According to r2SCAN meta-GGA, the nitrogen dangling bond with two N–Si back bonds near the interface between SiO2 and Si3N4 (3.7 angstroms inside the Si3N4 (amorphous) from interface 2) (remark: one site in one model; one charge is only metastable; the glass itself may hold the carrier; the defect moves or rebonds away from this site; the same calculation in HSE06 missed its lab check) has an ε(+2/0) − E_VBM, a-Si3N4 of -0.05 eV and an ε(+1/0) − E_VBM, a-Si3N4 of -0.18 eV.